Computed values

Calculations on Ru63Te (Fmm2) (no spin) with r2SCAN meta-GGA yield a density of 12.40 g/cm³, a cohesive energy of 6.21 eV/atom and a states at Fermi level of 0.741 per eV per atom.
With r2SCAN+rVV10, we obtain for RuIn36Te18Se17 (P3m1) (remark: the magnetic order is undecided) a largest atomic moment of 0.76 μB, a magnetisation of 0.00 T, a size of the spin polarisation at Fermi level of 12 % and a lead of parallel spins over the best other order of -1 meV per magnetic atom.
With r2SCAN meta-GGA, we obtain for Ti3B3N (Cmcm) a shear modulus of 193 GPa and a Young's modulus of 461 GPa.
Calculations on CdMg3S4 (P-43m) with derived from HSE06, and from the study of self-trapping (r2SCAN+rVV10, with the carrier's self-interaction removed), with any spin-orbit correction yield a theoretical band gap, with any spin-orbit shift, less the depth of the self-trapped hole's level of 2.66 eV.
Calculations on an interstitial Cl atom in Cu7Si (Fm-3m) with r2SCAN meta-GGA yield a change of the cell's net moment with one Cl atom added of 0.00 μB.
Calculations on the CuZrSiAs(001) surface (P4/nmm) with r2SCAN+rVV10 yield a surface energy of 1.76 J/m2.
With r2SCAN+rVV10, we obtain for La2InO2 (I4/mmm) a bulk modulus of 58 GPa.
With r2SCAN meta-GGA, we obtain for B2O3-I a density of 2.52 g/cm³, an energy above competing phases of -1284 meV/atom and a cohesive energy of 6.72 eV/atom. As measured, it has a density of 2.56 g/cm³ (B2O3-I (hexagonal)) and a cohesive energy of 6.4718 eV per atom (hexagonal, 0 K).
Calculations on InMo3S3 (P63/m) with r2SCAN meta-GGA yield a net moment of 0.00 μB/atom.
Calculations on MnCa4O6 (R-3c) with HSE06 hybrid DFT yield a theoretical band gap of 4.21 eV.
Calculations on CoNb3S6 (P6322) with r2SCAN meta-GGA yield an energy of formation of -1.20 eV/atom.
Calculations on Ta2ZrC3 (P-3m1) with r2SCAN, at 300 K with vibrations yield a volume at 300 K with vibrations by r2SCAN of 11.78 Å³ per atom.